orthorhombic SiSe (Cmc21) by r2SCAN meta-GGA -> calculated band gap Eg 0.51 eV